{"formula": "C", "sg": "Fd-3m", "case": "Mn on C's site", "xc": "r²SCAN, against HSE06's band edges", "defect's donor level, below the conduction-band bottom [eV]": 3.70, "defect's acceptor level, above the valence-band top [eV]": 3.13, "defect's deepest level, from the nearer band edge [eV]": 2.17}
{"formula": "rhombohedral As₂Te₂Se", "sg": "R-3m, rhombohedral", "case": "Brᵢ", "xc": "r²SCAN+rVV10, against HSE06's band edges", "remark": "relaxed again to a volume 8% larger than its try's", "defect's donor level, below the conduction-band bottom [eV]": 0.14, "defect's acceptor level, above the valence-band top [eV]": 0.68, "defect's deepest level, from the nearer band edge [eV]": 0.14}
{"formula": "M-type LuTaO4", "sg": "C2/c", "case": "Lu on Ta's site", "xc": "r²SCAN, against HSE06's band edges", "defect's donor level, below the conduction-band bottom [eV]": 4.98, "defect's deepest level, from the nearer band edge [eV]": 1.61}
{"formula": "vysotskite (PdS)", "case": "Sc_Pd", "xc": "a hydrogen-like model (on r²SCAN's band mass)", "remark": "a hydrogen-like estimate", "defect's donor level, below the conduction-band bottom [eV]": 0.02, "defect's deepest level, from the nearer band edge [eV]": 0.02}
{"formula": "Ag2ZnIn2S5", "sg": "Cm", "case": "Bi on S's site", "xc": "r²SCAN, against HSE06's band edges", "defect's donor level, below the conduction-band bottom [eV]": 0.75, "defect's deepest level, from the nearer band edge [eV]": 0.50}
{"formula": "marcasite-type RuTe2", "sg": "Pnnm", "case": "interstitial H", "xc": "r²SCAN, against HSE06's band edges", "defect's donor level, below the conduction-band bottom [eV]": 0.19, "defect's deepest level, from the nearer band edge [eV]": 0.19, "defect's acceptor level, above the valence-band top [eV]": 0.88, "formation energy of interstitial H⁺ at the valence-band top [eV]": 1.15}
{"formula": "wurtzite GaN", "sg": "P6₃mc, hexagonal", "case": "Pdᵢ", "xc": "r²SCAN, against HSE06's band edges", "defect's donor level, below the conduction-band bottom [eV]": 2.36, "defect's deepest level, from the nearer band edge [eV]": 0.84}
{"formula": "tetragonal Al₂SiTe", "sg": "I-42d, tetragonal", "case": "Feᵢ", "xc": "r²SCAN, against HSE06's band edges", "defect's donor level, below the conduction-band bottom [eV]": 0.51, "defect's deepest level, from the nearer band edge [eV]": 0.51}
{"formula": "Bi2Ti4O11", "sg": "C2/m", "case": "Ru on Ti's site", "xc": "r²SCAN, against HSE06's band edges", "defect's donor level, below the conduction-band bottom [eV]": 1.55, "defect's acceptor level, above the valence-band top [eV]": 2.42, "defect's deepest level, from the nearer band edge [eV]": 1.55}
{"formula": "orthorhombic Ag₂SnTe₂Se", "sg": "Cmc2₁, orthorhombic", "case": "Liᵢ", "xc": "a hydrogen-like model (on r²SCAN+rVV10's band mass)", "remark": "a hydrogen-like estimate", "defect's donor level, below the conduction-band bottom [eV]": 0.01, "defect's deepest level, from the nearer band edge [eV]": 0.01}
{"formula": "orthorhombic AgPS", "sg": "Pnma, orthorhombic", "case": "Coᵢ", "xc": "r²SCAN, against HSE06's band edges", "defect's donor level, below the conduction-band bottom [eV]": 0.81, "defect's deepest level, from the nearer band edge [eV]": 0.08}
{"formula": "rhombohedral ordered Ba₀.₅Sr₀.₅O", "sg": "R-3m, rhombohedral", "case": "Coᵢ", "xc": "r²SCAN, against HSE06's band edges", "defect's donor level, below the conduction-band bottom [eV]": 0.74, "defect's acceptor level, above the valence-band top [eV]": 4.00, "defect's deepest level, from the nearer band edge [eV]": 1.67}
{"formula": "triclinic In₄Sn₃O₁₂", "sg": "P-1, triclinic", "case": "Cu_In", "xc": "r²SCAN, against HSE06's band edges", "defect's donor level, below the conduction-band bottom [eV]": 1.67, "defect's acceptor level, above the valence-band top [eV]": 1.92, "defect's deepest level, from the nearer band edge [eV]": 1.09}
{"formula": "trigonal Zn₄Ta₂O₉", "sg": "P-3c1, trigonal", "case": "In_Zn", "xc": "r²SCAN, against HSE06's band edges", "defect's donor level, below the conduction-band bottom [eV]": 0.15, "defect's acceptor level, above the valence-band top [eV]": 4.67, "defect's deepest level, from the nearer band edge [eV]": 0.15}
{"formula": "CdIn2SiAs4", "sg": "I-42m", "case": "V on In's site", "xc": "r²SCAN+rVV10, against HSE06's band edges", "defect's donor level, below the conduction-band bottom [eV]": 0.90, "defect's deepest level, from the nearer band edge [eV]": 0.07}
{"formula": "tetragonal CuHg₂AlSe₄", "sg": "I-4, tetragonal", "case": "Cuᵢ", "xc": "a hydrogen-like model (on r²SCAN's band mass)", "remark": "a hydrogen-like estimate", "defect's donor level, below the conduction-band bottom [eV]": 0.00, "defect's deepest level, from the nearer band edge [eV]": 0.00}